DFT results

Calculations on S at the Σ11 (332)[1-10] symmetric tilt grain boundary in bcc Mo (most stable site, one solute atom per 0.93 nm²) with r2SCAN yield a minimum S-Mo distance from the solute of 2.27 Å, a Bader charge on the S solute atom of -1.18 e and a S solute Voronoi volume of 13.1 Å3.